Computed values

Sc2InN3 (space group P4/mmm), +1.5% uniaxial strain along [001]; PBEsol (remark: without LO-TO splitting); ω_max(Γ) 599 cm^-1
ordered InSe0.5S0.5, nanosheet; PBE (remark: without LO-TO splitting); ω_max(Γ) 261 cm^-1